Computed values

crystal & case & theory & remark & A(⁹¹Zr) principal value (smallest in magnitude) [MHz] & ⁹¹Zr principal hyperfine coupling constant of intermediate magnitude [MHz] & largest-magnitude principal value of the ⁹¹Zr hyperfine tensor [MHz] \\
\hline
monoclinic zirconium(IV) oxide & F at the O position (F_O), charge 0, spin 1/2, on the O site with 3 Zr at a mean 2.09 Å, about C1 symmetry, nucleus: Zr with 7 O at 2.06 to 2.29 Å, 5.73 Å from the atom with the most spin & DFT-HSE06 & hardly checked against measurements for such a metal; much of the isotropic part may be the PAW potential's error; the isotropic part is numerically unsure by about 3 MHz; the orbital term is left out, and may be large; the isotropic part lacks core polarization & -5.95 & -7.05 & -7.46 \\